When Zr2Mn2GaGeC2 (P-6m2) (1 + 1 superlattice) is calculated with PET-OMat-S (machine-learned potential), the bulk modulus B$_0$ is 135 GPa.

We ran DFT-PBEsol on Pt$_2$Pd$_2$Ni$_2$AlGa (Pmmm) (superlattice period 2 + 2) and found that its heat of formation is -0.5 eV per atom.

We ran PET-OMAD-S (machine-learned potential) on MgCd$_2$Al (Cmcm) and found that its θ$_D$ from the mean sound velocity is 171.7 K.

We ran DFT-PBEsol on Co$_2$CuPtNi$_2$Si$_6$ (Pm) (superlattice period 1 + 1) and found that its heat of formation is -0.4 eV per atom.

When Ti$_6$HfAl (P$\bar{3}$m1) (superlattice period 2 + 2) is calculated with hybrid DFT (HSE06) (remark: doubtful: it includes the strain energy of another functional's geometry), the heat of formation is -0.1 eV per atom.

We ran hybrid DFT (HSE06) on Co$_6$NiPt (P4/mmm) (superlattice period 1 + 1) and found that its theoretical bandgap is 0.0 eV.

We ran DFT (LDA) on CrWB$_8$ (P2/m) (superlattice period 1 + 1) (remark: doubtful: it includes the strain energy of another functional's geometry) and found that its heat of formation is -0.2 eV per atom.

We ran PET-OMat-S+D3(BJ) (machine-learned potential) on Bi$_2$Se$_2$ICl (P3m1) (superlattice period 1 + 1) and found that its bulk modulus B$_0$ is 23 GPa.